First-principles data

Compound; Space group; Case; Theory; Result
orthorhombic Ga2In2P3Sb; Amm2, #38; uniaxial strain ∥ [100]: -2.4%; PBE; "strain energy 4.275 meV atom⁻¹; stress along the uniaxial loading direction (positive for tension) -2.222 GPa"
monoclinic SbVBr8; P2, #3; ε_biax = -4.5% in the (010) plane; SevenNet-l3i5+D3(BJ) (machine-learned potential); "strain energy 7.937 meV atom⁻¹; half-trace of the in-plane stress tensor (compression negative) -0.963 GPa"
rhombohedral ordered KCl0.5Br0.5; R-3m, #166; biaxially strained by -3% in the (0001) plane, cell otherwise fixed; MACE-MPA-0+D3(BJ) (machine-learned potential); "strain energy 7.443 meV atom⁻¹; half-trace of the in-plane stress tensor (compression negative) -1.276 GPa"
orthorhombic cadmium mercury telluride CdHg2Te3; Imm2, #44; ε_biax = +2.4% in the (001) plane; MACE-MPA-0 (machine-learned potential); "strain energy 4.764 meV atom⁻¹; half-trace of the in-plane stress tensor (compression negative) 0.867 GPa"